intermetallic Mg5Pd3Bi (No. 193) was studied in DFT (PBE), where its energy of formation equals -0.41 eV per atom.